First-principles data

| Compound | Space group | Method | Result |
|---|---|---|---|
| Mg₈In₂Ga | Immm, orthorhombic | DFT-r2SCAN | unscreened intraband plasma energy 5.18 eV; minimum unscreened plasma energy over polarizations 5.03 eV; lowest plasmon excitation energy 11.54 eV; −ε′/ε″ (633 nm) 0.70; total solar absorptance of an opaque surface 25 %; visible light transmittance of a 10 nm film 10 % |
| PdAu4In | C2/m | DFT-r2SCAN | unscreened intraband plasma energy 6.70 eV; minimum unscreened plasma energy over polarizations 6.35 eV; −ε′/ε″ (633 nm) 0.82; total solar absorptance of an opaque surface 29 %; visible light transmittance of a 10 nm film 34 %; width of the energy range where the principal components of Re ε differ in sign 0.00 eV |
| NbCo₂B₄ | Immm, orthorhombic | DFT-r2SCAN | unscreened intraband plasma energy 4.25 eV; minimum unscreened plasma energy over polarizations 3.49 eV; lowest plasmon excitation energy 23.50 eV; total solar absorptance of an opaque surface 45 %; visible light transmittance of a 10 nm film 21 %; width of the energy range where the principal components of Re ε differ in sign 0.00 eV |
| La₃RhGa₃Sn₂ | P6̄2m, hexagonal | DFT-r2SCAN | unscreened intraband plasma energy 2.78 eV; minimum unscreened plasma energy over polarizations 2.42 eV; lowest plasmon excitation energy 13.24 eV; total solar absorptance of an opaque surface 47 %; visible light transmittance of a 10 nm film 22 %; width of the energy range where the principal components of Re ε differ in sign 0.00 eV |
| ordered Sr₁.₅Ca₁.₅Ag₂ | Amm2, orthorhombic | DFT-r2SCAN | unscreened intraband plasma energy 3.03 eV; minimum unscreened plasma energy over polarizations 2.89 eV; lowest plasmon excitation energy 4.47 eV; energy width of the transparent range above the plasmon 0.00 eV; −ε′/ε″ (633 nm) 1.4; total solar absorptance of an opaque surface 29 % |
| YAgZn₁₀ | Pmmm, orthorhombic | DFT-r2SCAN | unscreened intraband plasma energy 5.34 eV; minimum unscreened plasma energy over polarizations 4.49 eV; lowest plasmon excitation energy 11.39 eV; −ε′/ε″ (633 nm) 0.07; total solar absorptance of an opaque surface 33 %; visible light transmittance of a 10 nm film 15 % |
| IrPtSb₄ | P2₁/c, monoclinic | DFT-r2SCAN | unscreened intraband plasma energy 3.29 eV; minimum unscreened plasma energy over polarizations 3.12 eV; lowest plasmon excitation energy 18.37 eV; total solar absorptance of an opaque surface 49 %; visible light transmittance of a 10 nm film 16 %; width of the energy range where the principal components of Re ε differ in sign 0.00 eV |
| La8Zn2Ga | C2/m | DFT-r2SCAN | unscreened intraband plasma energy 2.37 eV; minimum unscreened plasma energy over polarizations 2.15 eV; lowest plasmon excitation energy 11.15 eV; −ε′/ε″ (633 nm) 0.46; total solar absorptance of an opaque surface 32 %; visible light transmittance of a 10 nm film 19 % |